DFT-r2SCAN gives Cd3Mg2SeTe4 (space group R3m, No. 160) (remark: without LO-TO splitting) a maximum zone-center phonon frequency (no LO-TO splitting) of 301 cm⁻¹.